Simulation summary

DFT (PBEsol) predicts that MgGeN2 (space group R3m) (+0.75% biaxial strain in the (0001) plane) (remark: doubtful) has a shortest Ge nearest-neighbour distance of 1.761 angstrom and a distance from germanium to the furthest atom in its first coordination sphere of 1.761 angstrom.